DFT results

GaAlP2 (100) surface in C2/m, 6.4 Å film; r2SCAN+D4; electron affinity χ 3.10 eV